Ti₄C₂SSe (P6̄m2, #187)
functional: HSE06
remark: doubtful: it includes the strain energy of another functional's geometry
ΔH_f: -1.33 eV atom⁻¹

Ti2Ta2C3 (C2/m), (001) surface, 15.5 Å film
functional: rMS-RPBEl
DOS within ~0.2 eV of E_F: 0.457 states/eV per atom

Fe2Ir5Ni2 (C2/m)
functional: r2SCAN
remark: not the ground state
magnetic moment: 0.96 μ_B/atom

CdIn2O4 (I41/amd), Na substituting for In, 1 in 8
functional: r2SCAN+rVV10
cell spin magnetic moment: 2 μ_B
maximum spin magnetic moment on a single atom: 0.357 μ_B

ReEuBa₂O₆ (Fm3̄m, #225), (110) slab, film thickness 8.9 Å
functional: PBEsol
remark: not the ground state
magnetic moment: 0.76 μ_B/atom

ordered InSe₀.₅S₀.₅ (P2/m, #10)
functional: PBEsol
polycrystalline transverse sound velocity: 1.846 km s⁻¹
Debye temperature (elastic): 210.5 K

GaCrSe₃ (P2₁/m, #11), freestanding sheet, number of layers: 2
functional: HISS
ionization potential: 6.26 eV

Nb₂Zr₃N₅ (C2/m, #12), neutral H interstitial defect, calculated in a cell of 30 atoms
functional: rev-vdW-DF2
DOS within ~0.4 eV of E_F: 0.305 states/eV per atom

AlPd₂Y₂ (P4/mbm, #127)
functional: HSE06
DOS within ~0.2 eV of E_F: 0.430 states/eV per atom

W₈Nb, film with its surfaces parallel to the (100) planes, with a thickness of about 10 Å
functional: vdW-DF-C09
vacuum work function: 3.82 eV

Pb₂Mg₂Se₃Te (P1, #1), neutral Pb vacancy (next to 4 Se and 2 Te), vs. pure elements, 32 atoms/cell
functional: HSE06
remark: doubtful: it includes the strain energy of another functional's geometry
E_form: 2.42 eV

VY₂O₅ (C2/c, #15), S replacing O (site 2 of 5), substituted fraction x = 1/20
functional: WC
remark: doubtful
theoretical widest DOS gap near the Fermi level E_F: 2.334 eV

fluorite-type PtSn2 (Fm-3m), (110) surface, 9.1 Å film
functional: PBEsol
surface energy γ: 0.72 J m-2

Fe₅Ta₄Sc (P4/mmm, #123)
functional: PBEsol
magnetic moment: 0.27 μ_B/atom

TaW2MoSe8 (Cm), neutral Se-on-W antisite (site 2 of 2), 24-atom cell, from the pure elements
functional: rVV10
E_form: 3.32 eV

Ga₃ZnHf₃ (C2/m, #12)
functional: r2SCAN
ΔH_f: -0.52 eV atom⁻¹